1. InBP2 (space group P3m1), (11-20) surface, 7.2 Å film: optB86b-vdW calculated E_gap 0.66 eV
2. 2H-AlN(10-10), t_film = 8.1 Å: HSE06@PBE calculated E_gap 3.75 eV; vs experimental value: bulk AlN (P63mc): band gap 6.02 eV (298 K, direct)